First-principles data

AlN(10-10) with one NH2 on each surface Al atom and one H on each surface N atom, Cl atom (bonded to B) of intact adsorbed BCl3, coverage 1.08 per nm² by PBEsol ΔSCF on r²SCAN+rVV10 geometries (remark: its lab check passed, but had no case like this) => binding energy Eb of the chlorine 2p3/2 level with respect to the vacuum level of the surface without adsorbates (calibrated to one measured line) 203.24 eV